{"formula": "NiSi2 (nickel disilicide)", "sg": "Fm-3m", "case": "+3% uniaxial strain along [110]", "xc": "HSE", "remark": "without LO-TO splitting", "top zone-centre optical mode [cm⁻¹]": 369}
{"formula": "calcium bismuth oxide CaBi2O6", "sg": "P-31m", "case": "+0.5% biaxial strain in the (0001) plane", "xc": "HSE", "remark": "without LO-TO splitting", "top zone-centre optical mode [cm⁻¹]": 596}
{"formula": "ordered In0.25Al0.75P0.75As0.25", "sg": "Pmm2", "case": "at 1.5 GPa", "xc": "r²SCAN", "mean atomic volume [Å3/atom]": 21.9}
{"formula": "ordered Mg0.4Hg0.6S", "sg": "R-3m", "xc": "GGA-PBEsol", "formation energy [eV atom⁻¹]": -0.61}
{"formula": "Sn5Ge4Pb3", "sg": "Cm", "xc": "r²SCAN", "lowest optical phonon frequency at Γ (imaginary shown as negative) [cm⁻¹]": 18.61}
{"formula": "In3AlAsP3", "sg": "Pmm2", "xc": "MACE-MPA-0 (machine-learned potential)", "lowest optical phonon frequency at Γ (imaginary shown as negative) [cm⁻¹]": 63.99}
{"formula": "Zr-Ag-Al compound Zr2AgAl", "sg": "P4/mmm", "case": "+1.5% uniaxial strain along [110]", "xc": "EAM (force field)", "remark": "without LO-TO splitting", "top zone-centre optical mode [cm⁻¹]": 233}
{"formula": "Zr2Nb2CN", "sg": "P3m1", "xc": "r²SCAN", "density of states N(E) averaged over approximately EF ± 0.2 eV [states/eV per atom]": 0.632}